compound & method & remark & migration energy of the Pb–vacancy pair on Rh sites along [1-10] [eV] & migration energy of the Pb–vacancy pair on Rh sites along [33-2] [eV] \\
\hline
Pb migration along the fcc Rh Σ11 (113)[1-10] symmetric tilt GB & RPBE & the same calculation in r2SCAN missed its lab check & 1.67 & 2.29 \\